Compound  System  Functional  Remark  Quadrupole coupling C_Q of ⁷¹Ga [MHz]
amorphous InGaZnO4 (cooled at 270 K/ps)  Ga atom (bonded to 4 O; 2.63 Å from the defect) at interstitial H (charge +1; as a hydroxyl; nearest metals Zn at 2.4 Å, Zn at 2.5 Å, Ga at 2.6 Å, In at 2.8 Å and Zn at 2.8 Å)  HSE06 on r²SCAN geometries  such values missed their lab check; a learned potential made the glass; includes a lasting rearrangement of the glass  -13.6